When HfSb2 (space group P4/nmm) is calculated with DFT (r2SCAN), the lowest ω_opt(Γ) (< 0 if imaginary) is 53.86 cm^-1.

We ran hybrid DFT (HSE06) on Li4TeSeS4 (space group C2/m) and found that its lowest ω_opt(Γ) (< 0 if imaginary) is -175.9 cm^-1.

When Na2Li2HfO4 (space group C2/m) is calculated with DFT (PBEsol), the lowest ω_opt(Γ) (< 0 if imaginary) is 139.1 cm^-1, the orientationally averaged electronic relative permittivity εr,∞ is 3.223, the direction-averaged lattice contribution to the thermal conductivity at 300 K is 8.982 W/m·K, the average κL at 300 K (isotopically pure) is 9.024 W/m·K and the zero-frequency electronic refractive index (directional average) is 1.795.

When HfZrGe2As2 (space group P4mm) is calculated with hybrid DFT (HSE06), the lowest ω_opt(Γ) (< 0 if imaginary) is 84.47 cm^-1.

When K2AcLaSe4 (space group P2/m) (at the lattice parameters of K2AcLaS4) is calculated with DFT (r2SCAN), the lowest ω_opt(Γ) (< 0 if imaginary) is 49.43 cm^-1, the orientationally averaged electronic relative permittivity εr,∞ is 4.926 and the zero-frequency electronic refractive index (directional average) is 2.219.

We ran DFT (r2SCAN) on Al2InP3 (space group P6322) ((10-10)-plane biaxial strain: -3.6%) (remark: doubtful) and found that its lowest ω_opt(Γ) (< 0 if imaginary) is -52.31 cm^-1.

We ran DFT (r2SCAN) on MgNiO2 (space group I41/amd) (biaxially strained by +2% in the (001) plane, cell otherwise fixed) (remark: not the ground state) and found that its lowest ω_opt(Γ) (< 0 if imaginary) is 189.2 cm^-1.

When Y3In (space group P4/mmm) is calculated with DFT (PBEsol), the lowest ω_opt(Γ) (< 0 if imaginary) is 92.16 cm^-1, the phonon contribution to the basal-plane electrical resistivity at 300 K is 77.31 μΩ·cm, the e-ph resistivity at 300 K (I ∥ c) is 86.41 μΩ·cm, the λ is 0.634 and the average distance an electron travels between collisions at 300 K is 2.443 nm.

We ran r²SCAN+D3(BJ) on Cu2Ga2S3Te (space group P3m1) and found that its lowest ω_opt(Γ) (< 0 if imaginary) is -39.14 cm^-1.

We ran DFT (r2SCAN) on ScIn2GaN4 (space group C2/m) ((010)-plane biaxial strain: -1.5%) and found that its lowest ω_opt(Γ) (< 0 if imaginary) is 109.4 cm^-1, its orientationally averaged electronic relative permittivity εr,∞ is 8.446 and its zero-frequency electronic refractive index (directional average) is 2.906.

We ran DFT (PBEsol) on ZnSe (space group R3m) (-1% biaxial strain in the (0001) plane) and found that its lowest ω_opt(Γ) (< 0 if imaginary) is 42.20 cm^-1.

We ran HSEsol on HfSc3Ni2 (space group Fmm2) and found that its lowest ω_opt(Γ) (< 0 if imaginary) is 82.57 cm^-1.